Simulation summary

crystal & symmetry & system & theory & density of states within about 0.4 eV of the Fermi level [states/eV per atom] \\
\hline
CuW & No. 123 & neutral missing W atom, biaxial ε$_{∥}$ = -3% on (001), 32 atoms/cell & DFT-PBEsol & 0.660 \\